Computed values

crystal, space group, system, method, remark, result
InGaSe3, Cmc21, "sheet, 2 layers", HSEsol, -, calculated band gap 1.9 eV
Ba3AsPO2Se6, P3m1, -, revTPSS, doubtful: it includes the strain energy of another functional's geometry, energy of mixing from Ba3P2O2Se6 and Ba3As2O2Se6 in the P-3m1 structure 1.535 meV/atom